HSE06 hybrid DFT run on diamond-cubic Ge [Fd-3m], S on Ge's site next to interstitial F, net spin 1 μB at charge 0 and 0 μB at charge -1 (remark: one charge is never the lowest (negative U); it has rearranged away from the named sites; one vibration describes it poorly; from an extrapolated curve; such barriers missed their lab check, and real ones can be far lower) finished: electron capture barrier from Marcus theory (initial charge state 0) = 0.03 eV, Eb,p (classical, CC diagram, q = -1 before capture) = 0.03 eV, Marcus activation energy for hole capture by the defect in charge state -1 = 0.01 eV
r2SCAN + transition-state theory with r2SCAN vibrations run on tetragonal tungsten silicide (WSi₂) [No. 139], stoichiometric crystal (remark: this method missed its lab check on diffusion in compounds; uses lower magnetic states in which it wasn't relaxed; may not be converged with the cell's size; a lower path may exist) finished: activation energy for net-transport (non-tracer) diffusion of whole formula units in the basal plane at 300 °C = 6.65 eV, log10 of the mass-transport (not tracer) diffusion coefficient of whole formula units in cm²/s at 100 °C in the basal plane = -88.4, log10 of the mass-transport (not tracer) diffusion coefficient of whole formula units in cm²/s at 300 °C in the basal plane = -57.1, log10 of the mass-transport (not tracer) diffusion coefficient of whole formula units in cm²/s at 400 °C in the basal plane = -48.4, basal-plane Arrhenius prefactor of the formula-unit diffusivity for net mass transport, non-tracer = 20 cm²/s, ΔV* of the net-transport diffusivity of whole formula units (not tracer), in the basal plane = 1.31 atomic volumes
PBEsol ΔSCF on r2SCAN+rVV10 geometries run on Mo(110), with half a layer of O in threefold hollows (2×1), C atom (in C4H10N; bonded to 3 H and C; C-C 1.51 Å) of reacted Hf(NEt2)4 (split into C12H30HfN3 (on O) and C4H10N (on Mo)), coverage 0.55 per nm² (remark: not checked against measurements; other products may be lower) finished: core-level C 1s binding-energy shift (relative to C bonded to 3 H and C in gaseous Hf(NEt2)4, after adding the adsorbate-free surface's work function) = -0.37 eV
r2SCAN meta-GGA run on monoclinic gallia, chlorine-on-oxygen substitution next to a beryllium-on-gallium substitution (ClO–BeGa), charge +2, at a 4-fold site of Ga and a 3-fold site of O, C1 symmetry, atom: the defect's Cl, with 1 O, 1 Be and 1 Ga as neighbours (remark: the ground state's spin is unsure) finished: Einstein wavenumber ν̃_E in the stiffest direction with the remaining atoms held fixed = 413 cm⁻¹, Einstein wavenumber along the intermediate principal axis (all other atoms fixed) = 290 cm⁻¹, Einstein wavenumber along the softest principal axis (all other atoms fixed) = 226 cm⁻¹